DFT results

## rhombohedral CuHf4RhTi3Zr3 (R3m)
SOGGA results
volume: 18.8 Å³ per atom

## rhombohedral BiCO3 (R-3m)
DFT (LDA) results
volume: 13.0 Å³ per atom

## orthorhombic silver metagermanate (Cmc2_1)
DFT-r2SCAN results
volume: 14.3 Å³ per atom

## TaNbO5 (Cm)
PET-OMAD-S (machine-learned potential) results
volume: 18.0 Å³ per atom